Relaxed structures from a DFT study of the reaction O-AlMe(OiPr)* + H2 → O-AlH(OiPr)* + CH4 (co-reactant's ligand exchange; following O-H* + AlMe2(OiPr) → O-AlMe(OiPr)* + CH4; the grafted Al is bonded to one O and one OH of the surface) on α-cristobalite SiO2(101) with 4.9 single silanols per nm²

They can include metastable forms, forms that only their symmetry keeps from distorting, and reference structures, such as a clean host or a free molecule. Many lattices were held, and may come from another functional. Learned potentials proposed many of the starting structures, and made any amorphous part.

A slab (1 Al, 3 C, 23 H, 65 O and 32 Si atoms), relaxed in r2SCAN+rVV10 with the first 40 atoms held:
124
Lattice="12.8567 0 0 -2.0524 12.6918 0 0 0 25" pbc="T T F"
H 7.08 2.814 6
H 3.353 5.987 6
H -0.375 9.16 6
H 8.755 12.333 6
H 1.73 0.184 6.474
H 10.859 3.357 6.474
H 7.132 6.53 6.474
H 3.405 9.703 6.474
O 5.86 1.102 7.332
O 2.133 4.275 7.332
O 11.262 7.448 7.332
O 7.535 10.621 7.332
Si 6.589 2.542 7.355
Si 2.862 5.715 7.355
Si -0.866 8.888 7.355
Si 8.264 12.061 7.355
Si 2.254 0.294 7.843
O 9.266 0.518 7.774
Si 11.383 3.467 7.843
O 5.539 3.691 7.774
Si 7.656 6.64 7.843
O 1.812 6.864 7.774
Si 3.929 9.813 7.843
O 10.942 10.037 7.774
O 0 2.816 7.898
O 9.129 5.989 7.898
O 5.402 9.162 7.898
O 1.675 12.335 7.898
Si 5.232 0.017 8.345
O 2.383 1.84 8.29
Si 1.505 3.19 8.345
O 11.512 5.013 8.29
Si 10.634 6.363 8.345
O 7.785 8.186 8.29
Si 6.907 9.536 8.345
O 4.058 11.358 8.29
O 7.806 2.577 8.414
O 4.078 5.75 8.414
O 0.351 8.923 8.414
O 9.48 12.096 8.414
Si 9.107 1.719 8.856
O 10.408 2.675 8.868
Si 5.378 4.895 8.856
O 6.682 5.849 8.864
Si 1.65 8.063 8.851
O 2.954 9.02 8.865
Si 10.782 11.237 8.857
O -0.776 12.197 8.864
O 5.223 0.673 9.819
O 1.519 3.84 9.818
O 10.646 7.001 9.826
O 6.937 10.192 9.818
O 1.452 7.461 10.335
O 8.922 1.147 10.363
O 5.192 4.351 10.368
O 10.606 10.653 10.354
O 0.047 2.195 11.24
O 5.458 8.515 11.194
Si 6.253 9.924 11.244
Si 4.523 0.463 11.256
Si 0.835 3.614 11.257
O 9.184 5.347 11.255
Si 9.968 6.767 11.266
O 1.683 11.745 11.256
O 3.557 1.7 11.605
O -0.187 4.828 11.567
O 8.947 7.979 11.587
O 5.212 11.122 11.576
Si 9.392 1.361 11.902
Si 5.638 4.571 11.912
Si 1.912 7.717 11.868
Si 11.071 10.877 11.895
O 3.387 7.111 12.133
O 10.862 0.778 12.185
O 7.107 3.959 12.18
O 2.043 9.288 12.177
O -0.322 10.274 12.185
O -1.684 12.451 12.239
O 5.736 0.475 12.347
O 9.458 2.921 12.296
O 5.767 6.138 12.302
Si 12.422 1.147 12.39
O 1.982 3.657 12.39
Si 8.659 4.321 12.404
O 11.121 6.8 12.4
Si 4.925 7.512 12.362
O 7.393 9.961 12.389
Si 1.233 10.675 12.412
Si -0.406 5.936 12.733
Si 8.726 9.101 12.739
Si 4.984 12.291 12.654
O 8.336 0.527 12.831
Si 3.301 2.799 12.786
O 0.86 6.94 12.824
O 9.99 10.103 12.826
O 4.578 3.801 12.854
O -0.163 1.819 13.847
O 5.15 8.289 13.789
O 1.605 11.282 13.832
O 8.911 5.007 13.862
O -0.753 5.198 14.144
O 4.556 11.497 14.086
H 0.757 1.783 14.16
O 2.944 2.108 14.191
H 9.828 4.976 14.178
H 6.038 8.197 14.166
O 8.366 8.38 14.155
H 4.898 10.587 14.173
H -0.336 4.345 14.318
H 8.749 7.511 14.325
H 6.344 2.557 14.515
H 3.617 1.497 14.63
Al 2.819 11.648 15.005
O 4.744 0.648 15.347
H 7.407 1.358 15.284
C 6.652 2.129 15.472
H 7.121 2.919 16.064
H 3.062 10.585 16.141
C 5.461 1.541 16.207
H 4.761 2.354 16.448
H 6.583 0.043 17.288
C 5.87 0.848 17.493
H 5.004 0.417 18
H 6.352 1.558 18.172

A slab (1 Al, 3 C, 23 H, 65 O and 32 Si atoms), relaxed in r2SCAN+rVV10 with the first 40 atoms held:
124
Lattice="12.8567 0 0 -2.0524 12.6918 0 0 0 25" pbc="T T F"
H 7.08 2.814 6
H 3.353 5.987 6
H -0.375 9.16 6
H 8.755 12.333 6
H 1.73 0.184 6.474
H 10.859 3.357 6.474
H 7.132 6.53 6.474
H 3.405 9.703 6.474
O 5.86 1.102 7.332
O 2.133 4.275 7.332
O 11.262 7.448 7.332
O 7.535 10.621 7.332
Si 6.589 2.542 7.355
Si 2.862 5.715 7.355
Si -0.866 8.888 7.355
Si 8.264 12.061 7.355
Si 2.254 0.294 7.843
O 9.266 0.518 7.774
Si 11.383 3.467 7.843
O 5.539 3.691 7.774
Si 7.656 6.64 7.843
O 1.812 6.864 7.774
Si 3.929 9.813 7.843
O 10.942 10.037 7.774
O 0 2.816 7.898
O 9.129 5.989 7.898
O 5.402 9.162 7.898
O 1.675 12.335 7.898
Si 5.232 0.017 8.345
O 2.383 1.84 8.29
Si 1.505 3.19 8.345
O 11.512 5.013 8.29
Si 10.634 6.363 8.345
O 7.785 8.186 8.29
Si 6.907 9.536 8.345
O 4.058 11.358 8.29
O 7.806 2.577 8.414
O 4.078 5.75 8.414
O 0.351 8.923 8.414
O 9.48 12.096 8.414
Si 9.107 1.719 8.856
O 10.408 2.675 8.868
Si 5.378 4.895 8.856
O 6.682 5.85 8.865
Si 1.65 8.063 8.851
O 2.953 9.021 8.865
Si 10.783 11.236 8.856
O -0.776 12.197 8.864
O 5.22 0.673 9.819
O 1.517 3.839 9.819
O 10.645 7.003 9.825
O 6.935 10.193 9.818
O 1.455 7.458 10.334
O 8.925 1.146 10.363
O 5.195 4.346 10.365
O 10.608 10.65 10.352
O 0.037 2.205 11.246
O 5.45 8.526 11.198
Si 6.25 9.931 11.245
Si 4.518 0.47 11.258
Si 0.831 3.62 11.258
O 9.177 5.356 11.256
Si 9.965 6.774 11.265
O 1.675 11.754 11.262
O 3.555 1.71 11.606
O -0.187 4.839 11.566
O 8.947 7.989 11.585
O 5.215 11.135 11.577
Si 9.392 1.368 11.901
Si 5.641 4.574 11.908
Si 1.915 7.719 11.866
Si 11.071 10.88 11.893
O 3.388 7.112 12.138
O 10.859 0.779 12.192
O 7.107 3.958 12.183
O 2.046 9.292 12.166
O -0.325 10.274 12.189
O -1.683 12.455 12.227
O 5.729 0.479 12.35
O 9.463 2.93 12.285
O 5.773 6.143 12.286
Si 12.421 1.149 12.392
O 1.977 3.662 12.393
Si 8.658 4.325 12.403
O 11.117 6.806 12.401
Si 4.927 7.513 12.362
O 7.39 9.966 12.39
Si 1.232 10.674 12.412
Si -0.407 5.946 12.732
Si 8.725 9.109 12.738
Si 4.983 12.303 12.654
O 8.33 0.545 12.834
Si 3.301 2.81 12.787
O 0.858 6.95 12.824
O 9.988 10.112 12.826
O 4.574 3.816 12.851
O 5.157 8.276 13.795
O 1.606 11.267 13.838
O -0.159 1.808 13.853
O 8.913 5.004 13.863
O -0.754 5.211 14.144
O 4.557 11.516 14.09
H 0.763 1.777 14.16
O 2.949 2.125 14.195
H 9.83 4.974 14.176
H 6.048 8.185 14.166
O 8.366 8.388 14.155
H 4.925 10.62 14.201
H -0.311 4.376 14.337
H 8.763 7.527 14.333
H 3.637 1.551 14.658
H 7.221 1.696 15.011
H 6 2.981 14.982
Al 2.817 11.658 15.001
O 4.755 0.66 15.35
C 6.527 2.272 15.628
H 3.088 10.653 16.184
C 5.531 1.365 16.331
H 7.115 2.84 16.355
H 4.037 2.882 16.661
H 6.081 0.627 16.936
C 4.592 2.137 17.24
H 3.876 1.463 17.714
H 5.152 2.656 18.022

A slab (1 Al, 3 C, 23 H, 65 O and 32 Si atoms), relaxed in r2SCAN+rVV10 with the first 40 atoms held:
124
Lattice="12.8567 0 0 -2.0524 12.6918 0 0 0 25" pbc="T T F"
H 7.08 2.814 6
H 3.353 5.987 6
H -0.375 9.16 6
H 8.755 12.333 6
H 1.73 0.184 6.474
H 10.859 3.357 6.474
H 7.132 6.53 6.474
H 3.405 9.703 6.474
O 5.86 1.102 7.332
O 2.133 4.275 7.332
O 11.262 7.448 7.332
O 7.535 10.621 7.332
Si 6.589 2.542 7.355
Si 2.862 5.715 7.355
Si -0.866 8.888 7.355
Si 8.264 12.061 7.355
Si 2.254 0.294 7.843
O 9.266 0.518 7.774
Si 11.383 3.467 7.843
O 5.539 3.691 7.774
Si 7.656 6.64 7.843
O 1.812 6.864 7.774
Si 3.929 9.813 7.843
O 10.942 10.037 7.774
O 0 2.816 7.898
O 9.129 5.989 7.898
O 5.402 9.162 7.898
O 1.675 12.335 7.898
Si 5.232 0.017 8.345
O 2.383 1.84 8.29
Si 1.505 3.19 8.345
O 11.512 5.013 8.29
Si 10.634 6.363 8.345
O 7.785 8.186 8.29
Si 6.907 9.536 8.345
O 4.058 11.358 8.29
O 7.806 2.577 8.414
O 4.078 5.75 8.414
O 0.351 8.923 8.414
O 9.48 12.096 8.414
Si 9.107 1.719 8.855
O 10.407 2.675 8.868
Si 5.379 4.895 8.855
O 6.681 5.85 8.865
Si 1.651 8.064 8.851
O 2.954 9.021 8.866
Si 10.783 11.237 8.855
O -0.776 12.197 8.865
O 5.22 0.676 9.818
O 1.517 3.839 9.819
O 10.643 7.001 9.827
O 6.935 10.194 9.817
O 1.459 7.46 10.335
O 8.925 1.14 10.361
O 5.196 4.343 10.363
O 10.609 10.648 10.35
O 5.45 8.532 11.201
Si 6.251 9.936 11.245
Si 4.518 0.475 11.256
O 0.026 2.219 11.251
Si 0.829 3.628 11.259
O 9.168 5.369 11.269
Si 9.964 6.782 11.269
O 1.673 11.76 11.259
O 3.555 1.714 11.607
O -0.181 4.855 11.563
O 8.954 8.005 11.588
O 5.217 11.141 11.575
Si 9.394 1.369 11.898
Si 5.642 4.574 11.905
Si 1.919 7.728 11.866
Si 11.075 10.888 11.888
O 3.39 7.118 12.144
O 10.858 0.777 12.194
O 7.106 3.956 12.186
O 2.05 9.301 12.162
O -0.323 10.279 12.188
O -1.676 12.466 12.209
O 5.729 0.482 12.349
O 9.467 2.933 12.27
O 5.775 6.144 12.28
Si 12.419 1.152 12.391
O 1.974 3.663 12.394
Si 8.657 4.324 12.407
O 11.118 6.813 12.404
Si 4.931 7.515 12.364
O 7.39 9.975 12.391
Si 1.233 10.68 12.409
Si -0.403 5.958 12.732
Si 8.729 9.125 12.74
Si 4.984 12.309 12.652
O 8.329 0.554 12.834
Si 3.3 2.814 12.787
O 4.57 3.824 12.848
O 0.859 6.965 12.825
O 9.99 10.13 12.828
O 5.165 8.269 13.799
O 1.607 11.274 13.835
O -0.161 1.797 13.858
O 8.912 4.981 13.876
O -0.747 5.222 14.144
O 4.559 11.525 14.091
H 0.762 1.77 14.162
O 2.954 2.133 14.2
H 9.829 4.953 14.187
H 6.057 8.179 14.167
O 8.367 8.413 14.159
H 4.94 10.637 14.217
H -0.282 4.404 14.353
H 8.808 7.584 14.376
H 3.645 1.562 14.663
H 7.095 1.894 14.872
Al 2.818 11.664 14.997
H 5.827 3.111 15.09
O 4.764 0.667 15.346
C 6.446 2.374 15.61
H 3.092 10.658 16.179
C 5.569 1.355 16.316
H 7.081 2.902 16.327
H 6.212 0.616 16.821
H 4.001 2.724 16.864
C 4.659 1.996 17.347
H 4.038 1.241 17.835
H 5.243 2.512 18.113

A slab (1 Al, 3 C, 23 H, 65 O and 32 Si atoms), relaxed in r2SCAN+rVV10 with the first 40 atoms held:
124
Lattice="12.8567 0 0 -2.0524 12.6918 0 0 0 25" pbc="T T F"
H 7.08 2.814 6
H 3.353 5.987 6
H -0.375 9.16 6
H 8.755 12.333 6
H 1.73 0.184 6.474
H 10.859 3.357 6.474
H 7.132 6.53 6.474
H 3.405 9.703 6.474
O 5.86 1.102 7.332
O 2.133 4.275 7.332
O 11.262 7.448 7.332
O 7.535 10.621 7.332
Si 6.589 2.542 7.355
Si 2.862 5.715 7.355
Si -0.866 8.888 7.355
Si 8.264 12.061 7.355
Si 2.254 0.294 7.843
O 9.266 0.518 7.774
Si 11.383 3.467 7.843
O 5.539 3.691 7.774
Si 7.656 6.64 7.843
O 1.812 6.864 7.774
Si 3.929 9.813 7.843
O 10.942 10.037 7.774
O 0 2.816 7.898
O 9.129 5.989 7.898
O 5.402 9.162 7.898
O 1.675 12.335 7.898
Si 5.232 0.017 8.345
O 2.383 1.84 8.29
Si 1.505 3.19 8.345
O 11.512 5.013 8.29
Si 10.634 6.363 8.345
O 7.785 8.186 8.29
Si 6.907 9.536 8.345
O 4.058 11.358 8.29
O 7.806 2.577 8.414
O 4.078 5.75 8.414
O 0.351 8.923 8.414
O 9.48 12.096 8.414
Si 9.107 1.719 8.855
O 10.408 2.676 8.868
Si 5.379 4.894 8.855
O 6.682 5.85 8.864
Si 1.65 8.063 8.851
O 2.953 9.021 8.865
Si 10.783 11.237 8.856
O -0.776 12.197 8.864
O 5.219 0.673 9.819
O 1.516 3.841 9.818
O 10.646 7.002 9.826
O 6.934 10.193 9.818
O 1.456 7.459 10.335
O 8.926 1.147 10.363
O 5.195 4.344 10.364
O 10.609 10.65 10.352
O 0.032 2.21 11.245
O 5.445 8.531 11.2
Si 6.249 9.933 11.246
Si 4.516 0.471 11.258
Si 0.828 3.624 11.256
O 9.168 5.364 11.256
Si 9.963 6.779 11.265
O 1.672 11.756 11.263
O 3.553 1.712 11.606
O -0.188 4.844 11.563
O 8.951 7.999 11.581
O 5.217 11.141 11.577
Si 9.392 1.373 11.901
Si 5.639 4.574 11.906
Si 1.913 7.722 11.867
Si 11.071 10.885 11.892
O 3.386 7.115 12.144
O 10.858 0.783 12.198
O 7.105 3.958 12.185
O 2.043 9.295 12.167
O -0.327 10.279 12.193
O -1.682 12.461 12.221
O 9.464 2.936 12.281
O 5.771 6.144 12.28
O 5.727 0.481 12.35
Si 12.42 1.153 12.392
O 1.975 3.664 12.391
Si 8.655 4.329 12.403
O 11.114 6.807 12.402
Si 4.926 7.515 12.364
O 7.388 9.968 12.392
Si 1.231 10.677 12.414
Si -0.409 5.949 12.731
Si 8.726 9.115 12.737
Si 4.983 12.308 12.654
O 8.328 0.554 12.834
Si 3.298 2.812 12.786
O 4.571 3.82 12.849
O 0.855 6.954 12.824
O 9.985 10.122 12.827
O 5.16 8.27 13.798
O 1.607 11.271 13.839
O -0.155 1.81 13.853
O 8.912 5.006 13.863
O -0.755 5.211 14.143
O 4.559 11.525 14.093
H 0.769 1.779 14.157
O 2.947 2.13 14.196
H 9.829 4.971 14.178
H 6.052 8.178 14.165
O 8.372 8.389 14.152
H 4.939 10.636 14.217
H -0.309 4.379 14.337
H 8.771 7.53 14.33
H 3.635 1.557 14.661
H 7.183 1.757 14.954
H 5.943 3.022 15.004
Al 2.818 11.663 15.002
O 4.755 0.665 15.353
C 6.504 2.305 15.612
H 3.096 10.659 16.185
C 5.548 1.363 16.325
H 7.108 2.863 16.332
H 4.034 2.839 16.738
H 6.132 0.622 16.895
C 4.626 2.096 17.281
H 3.942 1.398 17.768
H 5.202 2.612 18.054
